Computed values

Compound  Space group  Case  Functional  Theoretical band gap [eV]
CdHg$_3$Zn$_4$Se$_8$  P3m1  under biaxial strain of +0.8% in the (10$\bar{1}$0) plane  DFT (r2SCAN)  0.16